Calculated properties

harmonic transition-state theory on rev-vdW-DF2 run on the reaction Al(CH3)2Cl* → Al(CH3)Cl* + CH3* on Al/Co-terminated CoAl(110) precovered with 3.3 CH2CHCH2 per nm², 0.91 nm² cell (remark: this method missed its lab check on clean surfaces' barriers; the barrier may be too high, as the path starts above the reactants' lowest state; the saddle has no imaginary mode on a rigid slab; may be too fast, as any rise to the separated fragments isn't counted) finished: log10 of the forward rate constant in s⁻¹ (200 °C) = 5.1, log10 of the forward rate constant in s⁻¹ (300 °C) = 6.3, log10 of the forward rate constant in s⁻¹ (400 °C) = 7.1, log10 of the reaction probability per collision from the gas (300 °C, if the layer doesn't block it) = -0.4
harmonic transition-state theory on optB88-vdW//rev-vdW-DF2 run on Al(CH3)3* → Al(CH3)2* + CH3* on Mo(110) precovered with 8.0 Cl atoms/nm², cell cross-section 1.12 nm^2 (remark: the same calculation in rev-vdW-DF2 missed its lab check on clean surfaces' barriers; the saddle has no imaginary mode on a rigid slab; the layer rearranges into a higher form than its reference, and a lower one may exist; may be too fast, as any rise to the separated fragments isn't counted) finished: log10 of the forward rate constant in s⁻¹ (200 °C) = -2.2, log10 of the forward rate constant in s⁻¹ (300 °C) = -0.3, log10 of the forward rate constant in s⁻¹ (400 °C) = 1.0, log10 of the reaction probability per collision from the gas (300 °C, if the layer doesn't block it) = -11.4
harmonic transition-state theory on RPBE//rev-vdW-DF2 run on formation of CH3CH(CH3)O* and H* from CH3CH(CH3)OH* on the Rh(111) slab with Cp preadsorbed at a surface density of 1.9 nm⁻², cell cross-section 1.57 nm^2 (remark: may be too fast, as any rise to the separated fragments isn't counted; the reactant is unbound in this method, so this means little) finished: log10 of the forward rate constant in s⁻¹ (200 °C) = 5.4, log10 of the forward rate constant in s⁻¹ (300 °C) = 6.7, log10 of the forward rate constant in s⁻¹ (400 °C) = 7.6
harmonic transition-state theory on r2SCAN+rVV10//rev-vdW-DF2 run on the reaction Ru(acac)(CO)2* → Ru(acac)(CO)* + CO* on Ru(0001), acac: acetylacetonate (remark: the same calculation in rev-vdW-DF2 missed its lab check on barriers; a ligand is bound by another atom than usual) finished: log10 of the forward rate constant in s⁻¹ (200 °C) = 10.5, log10 of the forward rate constant in s⁻¹ (300 °C) = 11.3, log10 of the forward rate constant in s⁻¹ (400 °C) = 11.8
harmonic transition-state theory on optB88-vdW//rev-vdW-DF2 run on *MoOBr → *MoBr + *O on Mo5Si3(110) (Si-terminated) (remark: the same calculation in rev-vdW-DF2 missed its lab check on barriers; the saddle has no imaginary mode on a rigid slab) finished: log10 of the forward rate constant in s⁻¹ (200 °C) = 9.4, log10 of the forward rate constant in s⁻¹ (300 °C) = 10.1, log10 of the forward rate constant in s⁻¹ (400 °C) = 10.5, log10 of the backward rate constant in s⁻¹ (300 °C, per site at unit coverages) = 9.4
harmonic transition-state theory on r2SCAN+rVV10//rev-vdW-DF2 run on the reaction (CH3)2NNH2* → CH3N(CH2)NH2* + H* on Ir(111) precovered with 2.9 PF3 per nm², 1.03 nm² cell (remark: the same calculation in rev-vdW-DF2 missed its lab check on clean surfaces' barriers; may be too fast, as any rise to the separated fragments isn't counted) finished: log10 of the forward rate constant in s⁻¹ (200 °C) = 4.4, log10 of the forward rate constant in s⁻¹ (300 °C) = 5.9, log10 of the forward rate constant in s⁻¹ (400 °C) = 6.9
harmonic transition-state theory on optB88-vdW//rev-vdW-DF2 run on ALD surface step Al(N(CH3)2)Cl2* → AlCl2* + N(CH3)2* on the Al/Ru-terminated RuAl(110) slab (remark: the same calculation in rev-vdW-DF2 missed its lab check on barriers) finished: log10 of the forward rate constant in s⁻¹ (200 °C) = 5.8, log10 of the forward rate constant in s⁻¹ (300 °C) = 7.0, log10 of the forward rate constant in s⁻¹ (400 °C) = 7.9, log10 of the backward rate constant in s⁻¹ (300 °C, per site at unit coverages) = 11.7, log10 of the reaction probability per collision from the gas (300 °C) = 0.0
harmonic transition-state theory on r2SCAN+rVV10//rev-vdW-DF2 run on elementary step Al(CH3)3Cl* → Al(CH3)2Cl* + CH3* over Al/Cu-terminated CuAl2(101) (θ phase) (remark: the same calculation in rev-vdW-DF2 missed its lab check on barriers) finished: log10 of the forward rate constant in s⁻¹ (200 °C) = 10.7, log10 of the forward rate constant in s⁻¹ (300 °C) = 11.1, log10 of the forward rate constant in s⁻¹ (400 °C) = 11.3, log10 of the backward rate constant in s⁻¹ (300 °C, per site at unit coverages) = 2.7
harmonic transition-state theory on r2SCAN+rVV10//rev-vdW-DF2 run on the reaction H2* + Cl* → HCl* + H* on Si-terminated C54-TiSi2(111) precovered with 10.3 Cl per nm², 1.36 nm² cell (remark: the same calculation in rev-vdW-DF2 missed its lab check on clean surfaces' barriers; the surface itself rearranges; the layer rearranges into a lower form than its reference; an adsorbed state may be short-lived; the layer has a lower arrangement that the search missed; the barrier may be far too high, as the path may not begin at the reactant's lowest pose; may include a further rebuilding of the surface; a lower path, on which other bonds change too, may exist) finished: log10 of the forward rate constant in s⁻¹ (200 °C, per site at unit coverages) = -6.5, log10 of the forward rate constant in s⁻¹ (300 °C, per site at unit coverages) = -3.7, log10 of the forward rate constant in s⁻¹ (400 °C, per site at unit coverages) = -1.8, log10 of the backward rate constant in s⁻¹ (300 °C, per site at unit coverages) = -0.2
harmonic transition-state theory on optB88-vdW//rev-vdW-DF2 run on elementary step SiHCl3(ads) → SiHCl2(ads) + Cl(ads) on NiSi(111) terminated by both Ni and Si, at a 1-dimethylamino-2-propoxide precoverage of 1.9 nm⁻², 1.54 nm² cell, dmap: 1-dimethylamino-2-propoxide (remark: the same calculation in rev-vdW-DF2 missed its lab check on clean surfaces' barriers; the layer has a lower arrangement that the search missed; the saddle is mainly another motion than the bond's breaking) finished: log10 of the forward rate constant in s⁻¹ (200 °C) = 7.7, log10 of the forward rate constant in s⁻¹ (300 °C) = 8.3, log10 of the forward rate constant in s⁻¹ (400 °C) = 8.8, log10 of the backward rate constant in s⁻¹ (300 °C, per site at unit coverages) = -5.7
harmonic transition-state theory on r2SCAN+rVV10//rev-vdW-DF2 run on reaction RhF6* → RhF5* + F* on Si-terminated MnP-type RhSi(011) (axes b < a < c) precovered with 7.6 CH3 per nm², cell cross-section 1.58 nm^2 (remark: the same calculation in rev-vdW-DF2 missed its lab check on clean surfaces' barriers; the layer rearranges into a higher form than its reference, and a lower one may exist; the search may have missed a lower arrangement of the layer; may be too fast, as any rise to the separated fragments isn't counted) finished: log10 of the forward rate constant in s⁻¹ (200 °C) = 9.5, log10 of the forward rate constant in s⁻¹ (300 °C) = 10.1, log10 of the forward rate constant in s⁻¹ (400 °C) = 10.4
harmonic transition-state theory on RPBE//rev-vdW-DF2 run on CH3C(O)CHC(CH2)O* ⟶ CH3C(O)CHCCH2* + O* on a 15.3 nm⁻² Si-precovered, Si-terminated IrSi(011) surface (b < a < c), cell cross-section 1.57 nm^2 (remark: the surface itself rearranges; an adsorbed state may be short-lived; the barrier may be too high, as the path starts above the reactants' lowest state; the layer is metastable) finished: log10 of the forward rate constant in s⁻¹ (200 °C) = 0.3, log10 of the forward rate constant in s⁻¹ (300 °C) = 2.6, log10 of the forward rate constant in s⁻¹ (400 °C) = 4.2